WPt4 (space group I4/m) / HSE03 / density of states within about 0.4 eV of the Fermi level: 0.645 states/eV per atom
Ti5NbCN5 (space group P3m1) / GGA-PBEsol / density of states within about 0.4 eV of the Fermi level: 0.385 states/eV per atom / shear modulus (Hill average): 195.6 GPa / Young's modulus (Hill average): 481.8 GPa / elastic constant C11: 546.8 GPa / elastic constant C12: 158.2 GPa / elastic constant C13: 190.5 GPa
ScNb2Pt6Ni3 (space group C2/m) / LDA / density of states within about 0.4 eV of the Fermi level: 0.796 states/eV per atom
rhombohedral NiCoYLaSe6 (space group R3, rhombohedral) / AM05 / density of states within about 0.4 eV of the Fermi level: 0.600 states/eV per atom / energy of mixing from La2CoNiSe6 and Y2CoNiSe6 in the R-3 structure: 9.829 meV/atom
tetragonal NiFe3Hf8 (space group P422, tetragonal) / LDA / density of states within about 0.4 eV of the Fermi level: 0.983 states/eV per atom
monoclinic HfHgLaAs3 (space group P21/m, monoclinic) / LDA / density of states within about 0.4 eV of the Fermi level: 0.275 states/eV per atom
CsCl-type RuSi / LDA / density of states within about 0.4 eV of the Fermi level: 0.165 states/eV per atom
orthorhombic Co4Zr3Ge4 (space group Immm, orthorhombic), -0.8% (001) biaxial strain / LDA / density of states within about 0.4 eV of the Fermi level: 0.740 states/eV per atom
triclinic Sn2Pd2Ba (space group P-1, triclinic) / BEEF-vdW / density of states within about 0.4 eV of the Fermi level: 0.544 states/eV per atom
tetragonal Sn2TiHf5 (space group I4/mmm, tetragonal) / GAM / density of states within about 0.4 eV of the Fermi level: 1.172 states/eV per atom
tetragonal NbTa5Si4 (space group P4/m, tetragonal) / r²SCAN / density of states within about 0.4 eV of the Fermi level: 0.497 states/eV per atom / highest zone-centre vibration of the computed cell: 479.2 cm⁻¹ / energy of mixing from Nb3Si2 and Ta3Si2 in the P4/mbm structure: 8.008 meV/atom
orthorhombic Cu3Ni2Hf (space group Cmmm, orthorhombic) / HSE / density of states within about 0.4 eV of the Fermi level: 0.398 states/eV per atom
Ca2PdAu (space group Immm) / OFR2 / density of states within about 0.4 eV of the Fermi level: 0.442 states/eV per atom
SrMnIrAs2 (space group F222) / LDA / density of states within about 0.4 eV of the Fermi level: 0.596 states/eV per atom / largest spin moment on one atom: 2.086 μB
orthorhombic Ba2GaSi5In2 (space group Amm2, orthorhombic) / WC / density of states within about 0.4 eV of the Fermi level: 0.325 states/eV per atom
VCr7 (space group Pm-3) / r2SCAN+rVV10 / density of states within about 0.4 eV of the Fermi level: 0.779 states/eV per atom / energy of mixing from Cr and V in the Pm-3n structure: 9.229 meV/atom
tetragonal Ti2Ba3Se6 (space group I4/mmm, tetragonal) / MS-B86bl (remark: doubtful) / density of states within about 0.4 eV of the Fermi level: 0.553 states/eV per atom / spin polarisation near the Fermi level: 74.82 % / largest spin moment on one atom: 0.719 μB
monoclinic Zn2TiSi (space group C2/m, monoclinic) / r2SCAN+D3(BJ)-ATM / density of states within about 0.4 eV of the Fermi level: 0.306 states/eV per atom
monoclinic Sn2WZrSe6S2 (space group C2/m, monoclinic) / HSE / density of states within about 0.4 eV of the Fermi level: 0.310 states/eV per atom
monoclinic TiTe3 (space group P21/m, monoclinic) / rVV10 / density of states within about 0.4 eV of the Fermi level: 0.417 states/eV per atom / shear modulus (Hill average): 12.33 GPa / Young's modulus (Hill average): 32.94 GPa / highest zone-centre vibration of the computed cell: 237.6 cm⁻¹ / Poisson's ratio (Hill average): 0.336
tetragonal Ni4Cr (space group I4/m, tetragonal) / optB88-vdW / density of states within about 0.4 eV of the Fermi level: 1.433 states/eV per atom
orthorhombic Ga3Ta3B (space group Imm2, orthorhombic) / GAM / density of states within about 0.4 eV of the Fermi level: 0.354 states/eV per atom
Hf3As4 (space group I-43d) / LDA / density of states within about 0.4 eV of the Fermi level: 0.221 states/eV per atom
Pt4Si3Ge (space group Pm) / AM05 / density of states within about 0.4 eV of the Fermi level: 0.256 states/eV per atom